Simulation summary

interstitial H near the interface of monoclinic HfO2(001) on amorphous SiO2, 4.7 Å into the monoclinic HfO2 from interface 1, bonded to 1 O at charge +1, bonded to 3 Hf at charge -1 by HSE06 (remark: one site in one model; the H stays a proton, with its electrons on the stack's own atoms; this method missed its lab check) => isotropic Hf-177 hyperfine coupling constant of the atom with the largest spin density, charge state 0 10.4 MHz
V_O near the a-HfO2/a-InGa3Zn2O8 interface, 3-coordinated site (all Hf) in amorphous HfO2, 3.0 Å away from interface 2 by HSE06 (remark: one site in one model; this method missed its lab check) => isotropic Hf-177 hyperfine coupling constant of the atom with the largest spin density, charge state +1 247.7 MHz